DFT results

At the ωB97M(2) with measured sublimation enthalpies level, the reaction Mo((CH3)3CN)2(N(CH3)2)2(g) → Mo(s) + 2 CH3C(CH2)CH3(g) + 2 CH3NCH2(g) + 2 H2(g) + N2(g) (remark: the same calculation in ωB97M-V missed its lab check) shows an enthalpy of reaction at 298 K of 2.60 eV.
According to ωB97M(2) with measured sublimation enthalpies, the reaction Ru(acac)3(g) + 15/2 H2(g) → Ru(s) + 6 CO(g) + 9 CH4(g) (acac: acetylacetonate) (remark: the same calculation in ωB97M-V missed its lab check) has an enthalpy of reaction at 298 K of -2.93 eV.